Computed values

compound  symmetry  system  theory  result
1T-platinum(IV) selenide  -  [1-100]–[11-20] shear strain: +5.4%  HSE06+D3(BJ)  mean density of states in a window of roughly ±0.2 eV centred on EF 0.072 states/eV per atom
palladium nickel germanide (PdNiGe)  P4/nmm  -  vdW-DF2  mean density of states in a window of roughly ±0.2 eV centred on EF 0.241 states/eV per atom
intermetallic V5MnOs4  P4/mmm  fixed V5MnFe4 cell  HSE06  mean density of states in a window of roughly ±0.2 eV centred on EF 0.899 states/eV per atom
CSc2SiY  P4/mmm  -  PBEsol  mean density of states in a window of roughly ±0.2 eV centred on EF 0.448 states/eV per atom; isotropic shear modulus μ (Hill approximation) 81.63 GPa; Young's modulus (Voigt–Reuss–Hill average) 194.8 GPa; C11 250.6 GPa; C12 44.61 GPa; C13 31.43 GPa